Computed values

Within DFT-PBEsol, randomly distributed Mo_Ta substitutional defects in tantalum monocarbide (Fm-3m) (2.9 per 100 lattice sites, or 6% of the Ta sites) is found to have a typical Mo–Mo nearest-neighbor distance of 4.77 angstrom, a typical shortest Mo–Ta distance for each Mo atom of 3.07 angstrom, a typical shortest Mo–C distance for each Mo atom of 2.20 angstrom, a typical Ta–Ta nearest-neighbor distance of 3.11 angstrom, a typical shortest Ta–C distance for each Ta atom of 2.20 angstrom and a typical C–C nearest-neighbor distance of 3.12 angstrom.

Within DFT-PBEsol, randomly distributed Mo_Ta substitutional defects in ditantalum nitride (P-3m1) (12.1 per 100 lattice sites, or 18% of the Ta sites) (remark: a cell changed shape, which a film might not allow) is found to have a typical Mo–Mo nearest-neighbor distance of 2.93 angstrom, a typical shortest Mo–N distance for each Mo atom of 2.15 angstrom, a typical shortest Mo–Ta distance for each Mo atom of 2.86 angstrom, a typical N–N nearest-neighbor distance of 2.96 angstrom, a typical shortest N–Ta distance for each N atom of 2.14 angstrom and a typical Ta–Ta nearest-neighbor distance of 2.89 angstrom.